Computed values

* palladium nickel germanide (PdNiGe) (P4/nmm, no. 129), uniaxial strain ∥ [001]: -1%: PBEsol theoretical bandgap 0.00 eV
* MoN (molybdenum mononitride) (P63/mmc, no. 194), uniaxial strain ∥ [0001]: -0.75%: HSE12 theoretical bandgap 0.00 eV; vs measured: unstrained MoN (phase not stated): band gap = 0 eV (a metal, no gap)
* Cd3S2Se (Cmc21): HSE06 theoretical bandgap 1.98 eV
* intermetallic Zn3Ag (P-6m2, no. 187), same cell size and shape as Au3Ag: r²SCAN theoretical bandgap 0.00 eV; vs measured: unstrained Ag0.25Zn0.75 (alloy, P63/mmc): band gap = 0 eV (a metal, no gap)